formula  system  functional  remark  valence band maximum relative to the vacuum above [eV]  conduction band minimum relative to the vacuum above [eV]
stack of α-In2Se3-type Ga2Se3 (fourfold side up), α-In2Se3-type Ga2Se3 (fourfold side down) and α-In2Se3-type Ga2Se3 (fourfold side down) (bottom to top) in AcBbA BcCaB CaAbC stacking  site order: bottom to top, uppercase = anion  DFT-LDA  not checked against measurements; rough, as the gap is nearly or fully closed  -6.170  -6.185
3-layer stack of α-In2Se3 (fourfold side down) in AbBcA BcCaB CaAbC stacking  site order: bottom to top, uppercase = anion  rev-vdW-DF2  not checked against measurements; rough, as the gap is nearly or fully closed  -6.482  -6.563
untwisted (0°) InSe bilayer with AbbA BccB interlayer registry  under -4% biaxial strain, stacking listed bottom to top, anions in uppercase  DFT-LDA  not checked against measurements  -6.026  -4.313
parallel bilayer of SnS2 on H-MoTe2 in AbA BcA stacking  stacking listed bottom to top, anions in uppercase, layers strained to a common in-plane lattice constant  DFT-LDA  not checked against measurements  -5.569  -5.167